Simulation summary

Zr4HO [I41md] was studied in DFT-r2SCAN, where its bulk modulus equals 129 GPa. Within r2SCAN+rVV10, Y3Cu9Al2 [Immm] is found to have a bulk modulus of 110 GPa.